Simulation summary

Q: What does r2SCAN-L give for Ta2Nb4C3 (P3m1)?
A: The calculated band gap is 0.00 eV.